DFT results

We ran r2SCAN+D3(BJ) on AlS (C2/m) and found that its lattice constant a is 6.180 Å, its lattice constant b is 3.569 Å, its lattice constant c is 7.924 Å, its density is 2.244 g/cm³, its mean distance to the nearest neighbour is 2.309 Å and its mean distance from S to its 3 nearest neighbours is 2.309 Å.